DFT results

We ran r2SCAN on HSE06 geometries on Rh substituting for Sn (Rh_Sn) in cassiterite (tin(IV) oxide) (+1 charge state, total spin 1, close to D2h) and found that its total net spin on oxygen atoms is 0.94 electrons, its total net spin on rhodium atoms is 1.07 electrons and its total net spin on tin atoms is -0.01 electrons.